First-principles data

According to GGA-PBEsol, S substituting for Si at the coincidence interface of tetragonal MoSi2(110) with Ti(0001) (one solute atom per 0.71 nm², matched at 4:9 surface cells, rotated by 0.1°, Ti strained by 2.8% and 2.5%) (remark: not checked against measurements; an idealized interface, with no sites tried inside the Ti; a lower structure may exist; a lower, rearranged form isn't counted) has an E_seg,min (from a substitutional site in bulk MoSi2, negative if bound) of -1.57 eV.

According to GGA-PBEsol, Cl substituting for Si at the coincidence interface of tetragonal MoSi2(110) with O-terminated α-quartz SiO2(0001) (one solute atom per 1.59 nm², matched at 9:7 surface cells, rotated by 19°, SiO2 strained by 4.4% and 4%) (remark: not checked against measurements; an idealized interface, with no sites tried inside the SiO2; the partner has distorted; the solute relaxes over 1 Å off that site) has an E_seg,min (from a substitutional site in bulk MoSi2, negative if bound) of -3.49 eV.

At the r²SCAN level, P substituting for Si at the (114)[1-10] symmetric tilt grain boundary in C11b MoSi2 (substituting on the most compressed Si site, one solute atom per 0.81 nm²) (remark: not checked against measurements) shows a segregation energy E_seg (zero: solute substituting in bulk MoSi2, negative: bound) of -0.06 eV.